First-principles data

crystal; space group; case; functional; remark; isotropic ⁹¹Zr HFCC [MHz]
monoclinic zirconium oxide; P2₁/c; point defect Pb_Zr, charge +1, spin 1/2, about C1 symmetry, nucleus: Zr with 7 O at 2.06 to 2.28 Å, 2.13 Å from the atom with the most spin; PBEsol on HSE06 geometries; "the isotropic part is numerically unsure by about 3 MHz; the isotropic part lacks core polarization"; 6.34